Simulation summary

Ti4CoSn (No. 124) was studied in r2SCAN, where its resistivity times mean free path along worst axis equals 23.2 ×10⁻¹⁶ Ω m².
Cu2Au3 (No. 12) was studied in r2SCAN, where its resistivity times mean free path along worst axis equals 10.1 ×10⁻¹⁶ Ω m².
Within r2SCAN, LaPtCuSn2 (I-4m2) is found to have a resistivity times mean free path along worst axis of 17.2 ×10⁻¹⁶ Ω m².
LaMgAgSn2 (No. 119) was studied in r2SCAN, where its resistivity times mean free path along worst axis equals 26.9 ×10⁻¹⁶ Ω m².
Within r²SCAN+U+rVV10, Cs2CoBr4Cl2 (No. 71) is found to have a resistivity times mean free path along worst axis of 670 ×10⁻¹⁶ Ω m² and a spin polarisation of current of 74 %.
PtCuAg (No. 107) was studied in r2SCAN, where its resistivity times mean free path along worst axis equals 12.5 ×10⁻¹⁶ Ω m².
Pt2Ge (No. 139) was studied in r2SCAN, where its resistivity times mean free path along worst axis equals 16.5 ×10⁻¹⁶ Ω m².
Within r2SCAN, Er6Ni2Sn (Immm) is found to have a resistivity times mean free path along worst axis of 39.4 ×10⁻¹⁶ Ω m².
NiIr4 (No. 87) was studied in r2SCAN, where its resistivity times mean free path along worst axis equals 6.97 ×10⁻¹⁶ Ω m² and its spin polarisation of current equals -36 %.
Within r2SCAN, FePd2 (No. 139) is found to have a resistivity times mean free path along worst axis of 13.0 ×10⁻¹⁶ Ω m² and a spin polarisation of current of 62 %.
HfNbSe4 (No. 12) was studied in r²SCAN+rVV10, where its resistivity times mean free path along worst axis equals 175 ×10⁻¹⁶ Ω m².
Within r2SCAN, ZrMnRu2 (No. 123) is found to have a resistivity times mean free path along worst axis of 13.2 ×10⁻¹⁶ Ω m² and a spin polarisation of current of -4 %.
Within r2SCAN, Sc6IrCu2 (Immm) is found to have a resistivity times mean free path along worst axis of 42.3 ×10⁻¹⁶ Ω m².
Within r2SCAN, BaLaMg2Ru (No. 123) is found to have a resistivity times mean free path along worst axis of 19.3 ×10⁻¹⁶ Ω m².
Within r2SCAN, BaCaGa2 (No. 62) is found to have a resistivity times mean free path along worst axis of 124 ×10⁻¹⁶ Ω m².
Y2NiPtAl4 (No. 38) was studied in r2SCAN, where its resistivity times mean free path along worst axis equals 33.9 ×10⁻¹⁶ Ω m².